Computed values

* Rh/Rh(111), single adatom at an A-type step with alternating Rh and Bi edge atoms: transition-state theory on PBEsol (remark: the same calculation in r2SCAN+rVV10 missed its lab check on barriers; the adatom is metastable, as it's lower once it enters or rearranges the surface; the added element's arrangement is assumed; only a scale, as the barrier is under 3 kT) Γ_hop per path on the terrace at 250 °C 1.1e+11 s⁻¹, Γ_hop per path on the terrace at 400 °C 2e+11 s⁻¹